We ran SOGGA11 on Ba2AuP (space group Fm-3m) and found that its elastic stiffness constant C44 is 14.24 GPa, its Poisson's ratio from the Hill-averaged bulk and shear moduli is 0.224, its polycrystalline P-wave velocity is 2.865 km/s, its polycrystalline transverse sound velocity is 1.709 km/s and its elastic Debye temperature θD is 178.7 K.
When Cs3PS3 (space group R3m) is calculated with SevenNet-l3i5 (machine-learned potential), the elastic stiffness constant C44 is 3.88 GPa, the Poisson's ratio from the Hill-averaged bulk and shear moduli is 0.318, the polycrystalline P-wave velocity is 2.609 km/s, the polycrystalline transverse sound velocity is 1.347 km/s and the elastic Debye temperature θD is 134.0 K.
We ran rVV10+SOC on InGa3PSb3 (space group P3m1) and found that its elastic stiffness constant C44 is 19.90 GPa, its Poisson's ratio from the Hill-averaged bulk and shear moduli is 0.269, its empirical Vickers hardness estimate is 3.679 GPa, its polycrystalline P-wave velocity is 3.907 km/s, its polycrystalline transverse sound velocity is 2.197 km/s and its elastic Debye temperature θD is 235.2 K.
When ZrNiSi2 (space group P4/nmm) is calculated with PET-OMat-S (machine-learned potential), the elastic stiffness constant C44 is 117.8 GPa, the Poisson's ratio from the Hill-averaged bulk and shear moduli is 0.227, the polycrystalline P-wave velocity is 6.703 km/s, the polycrystalline transverse sound velocity is 3.986 km/s and the elastic Debye temperature θD is 530.3 K.